Rh$_{5}$AuIn$_{4}$ (P4/mmm, #123) | r²SCAN+SOC | N(E) within ~0.4 eV of E$_{F}$: 0.506 states/eV per atom